At the r2SCAN meta-GGA level, Au₂Sc₂B₃ (space group No. 164) (spin-paired calculation) shows a volume of 13.2 Å³/atom.